{"compound": "polar orthorhombic (Pca21) HfO₂ with Y on 6.25% of the cation sites and compensating vacancies on 1.56% of the O sites", "system": "on a (001) polar-phase template at -3% epitaxial strain, in its own energetically favored orientation, one Hf₃₀Y₂O₆₃ quasirandom configuration", "method": "r2SCAN+rVV10", "unit-cell volume per cation site [Å3]": 32.95, "in-plane film stress, averaged over the two in-plane directions (tensile > 0) [GPa]": -5.3}